DFT results

Calculations on MoTlOCl$_{4}$ [C2] with rev-vdW-DF2 yield a highest spin magnetic moment among all atomic sites of 0.771 Bohr magnetons.

Experimentally, unstrained HfB2 (P6/mmm) has a band gap of 0 eV (a metal, no gap). Calculations on AlB2-type HfB$_{2}$ (ε = +3% along [0001], all other strain components zero) with TPSS yield a calculated energy gap of 0.00 eV.